{"formula": "BaNd2Sc2O7", "sg": "P42/mnm", "xc": "r²SCAN", "formation energy from the elements [eV/atom]": -3.7}